Calculated properties

Formula & Symmetry & Functional & Result & measured \\
\hline
TiBN & Cmcm, #63 & DFT-PBE & volumetric mass density 4.70 g/cm^3; decomposition energy (negative if stable) 326 meV atom⁻¹; cohesive energy of the solid 6.67 eV per atom; DOS at the Fermi level 0.24 per eV per atom & - \\
cobalt metaborate & Imm2, #44 & r2SCAN+U & magnetic moment 0.00 Bohr magnetons per atom & - \\
strontium monoxide & P6₃/mmc, #194 & hybrid DFT (HSE06) & calculated minimum direct energy gap 4.54 eV; volumetric mass density 5.10 g/cm^3; decomposition energy (negative if stable) 94 meV atom⁻¹ & SrO (NaCl structure, Fm-3m): smallest direct gap 5.79 eV (2 K, at X); SrO (rock salt, Fm-3m): density 5.009 g/cm³ (polycrystal) \\
CrHfF₆ & I4/mmm, #139 & r2SCAN+rVV10 & formation enthalpy -3.52 eV per atom & - \\
LaMgRh₃Ga & P-6m2, #187 & DFT (r2SCAN) & volumetric mass density 8.35 g/cm^3; cohesive energy of the solid 4.78 eV per atom; DOS at the Fermi level 0.532 per eV per atom & - \\
CrTi₃N₃ & P4/mmm, #123 & DFT (r2SCAN) & magnetic moment 0.00 Bohr magnetons per atom & - \\
NaCoMoO₄(OH) & Cc, #9 & r2SCAN+U & largest local moment 2.57 μB; Js 0.00 T; E(lowest non-FM order) − E(FM) -27 meV per magnetic atom & - \\
Li₅Ni₃O₈ & R-3m, #166 & r2SCANh & V/N 7.9 Å³ per atom & - \\
Hf₃Zr₂IrSb₃ & P6₃/mcm, #193 & DFT-PBE & magnetic moment 0.00 Bohr magnetons per atom & - \\
Li₂CoTiO₄ & C2, #5 & r2SCAN+U & magnetic moment 0.00 Bohr magnetons per atom & - \\
Ba2CdH6 & Fm-3m & DFT (r2SCAN) & volumetric mass density 4.78 g/cm^3; decomposition energy (negative if stable) 44 meV atom⁻¹; cohesive energy of the solid 2.51 eV per atom & - \\
VW₂S₄Cl₂ & P-3m1, #164 & r2SCAN+rVV10 & magnetic moment 0.00 Bohr magnetons per atom & - \\